clean Cu(100), ordered monolayer of the thiol C12H26S (R-SH → RS* + ½ H2, R = dodecyl) by r2SCAN+rVV10 on rev-vdW-DF2 geometries (remark: this kind of calculation missed its lab check; without the metal adatoms that real thiolates bind) => molecular areal density of lowest energy per molecule (candidates 3.94, 4.51 and 5.26) 3.94 molecules/nm²
clean (001) surface of monoclinic HfO$_{2}$, ordered monolayer of the sulfonic acid C18H38O3S (R-SO3H → RSO3* + H*, R = octadecyl, H* on a surface anion) by optB88-vdW on rev-vdW-DF2 geometries (remark: this kind of calculation missed its lab check; at one density or more, includes a rearrangement of the surface) => energetically most favourable coverage on a per-molecule basis, of 2.53 and 3.79 3.79 molecules/nm²